First-principles data

| crystal | case | theory | remark | result |
|---|---|---|---|---|
| a single Ru adatom on Cu(100) with Mn in a quarter of its top layer | - | PBEsol | the same calculation in r2SCAN+rVV10 missed its lab check on metal adatoms; functionals disagree on its spin; the added element's arrangement is assumed | energy of adsorption from the free atom (negative for stable adsorption) -5.250 eV |
| CH3C(CH2)CH2* → TMM* + H* on the Mo(111) surface | tmm: trimethylenemethane | harmonic transition-state theory on rev-vdW-DF2 | this method missed its lab check on barriers | log10(k_f/s⁻¹) at 200 °C 10.1; log10(k_f/s⁻¹) at 300 °C 10.5; log10(k_f/s⁻¹) at 400 °C 10.8; log₁₀(k_−1/s⁻¹), reverse step, per site with θ = 1 for each reacting adsorbate, T = 300 °C 5.8 |
| CH2C(C)CC adsorbed on Ru(0001) | - | rev-vdW-DF2 | - | shortest C–Ru bond length between adsorbate and surface 1.95 Å; largest C-C bond length inside the adsorbate 1.46 Å; C–H bond length in the adsorbate 1.09 Å |
| bare Ag(111) | ordered monolayer of the thiol C4H10S (R-SH → RS* + ½ H2, R = butyl), 4.63 molecules per nm², 1 per cell | rev-vdW-DF2 | this kind of calculation missed its lab check; without the metal adatoms that real thiolates bind; such changes were mostly too negative | overlayer-induced change in work function ΔW -0.56 eV |